Calculated properties

Q: What does DFT (PBE) give for FePtNi (P1)?
A: The volume is 13.0 Å³ per atom.